Compound, Space group, System, Functional, Result, lab value
SnGaAu4Sb2, "I4/mmm, no. 139", -, DFT (r2SCAN), cell length a 5.635 Å; lattice constant c 11.24 Å, -
Ru2LaBa3O9, "P63/mmc, no. 194", -, DFT (r2SCAN), cell length a 5.955 Å; lattice constant c 14.94 Å, "a = 5.958, c = 15.006 Å (6H perovskite)"
Ir3Co, I4/mmm, -, DFT (r2SCAN), cell length a 3.804 Å; lattice constant c 7.493 Å; density 19.46 g/cm³; average nearest-neighbor distance ⟨dNN⟩ 2.670 Å; minimum nearest-neighbour distance 2.670 Å, -
Pt4UB, "P6/mmm, no. 191", "Cu-for-Pt substitution (next to 2 B), Cu doping level: 12.5%", DFT (PBEsol), cell length a 5.332 Å; lattice constant c 7.589 Å; mean dopant–neighbour distance over the 2 closest atoms 2.197 Å; ΔV/V (per-atom volumes) -2.095 %, -
Zr2Hf2S5Te3, -, "P-for-S substitution (site 3 of 5) in a sheet, 1/15 substitution", DFT (r2SCAN), cell length a 3.728 Å; length of lattice vector b 13.17 Å; thickness t measured between outermost atomic centres 3.959 Å; mean dopant–neighbour distance over the 3 closest atoms 2.525 Å; relative change in area per atom 0.062 %, -
Rb2K4SbBi, P-6m2, "Cs substituting for Rb (next to 3 Bi and 6 K), 1 in 6", DFT (r2SCAN), cell length a 6.363 Å; lattice constant c 10.78 Å; mean dopant–neighbour distance over the 9 closest atoms 4.016 Å; ΔV/V (per-atom volumes) 1.166 %, -
WP4, C2/c, "As substituting for P (next to 2 P and 2 W), 1 in 24", DFT (r2SCAN), cell length a 5.345 Å; length of lattice vector b 11.17 Å; lattice constant c 5.891 Å; mean dopant–neighbour distance over the 4 closest atoms 2.401 Å; ΔV/V (per-atom volumes) 0.849 %, -
IrTaSi, "Pnma, no. 62", "Ti-for-Ta substitution, 1/8 substitution", DFT (r2SCAN), cell length a 6.386 Å; length of lattice vector b 3.789 Å; lattice constant c 7.262 Å; mean dopant–neighbour distance over the 15 closest atoms 2.942 Å; ΔV/V (per-atom volumes) -0.195 %, -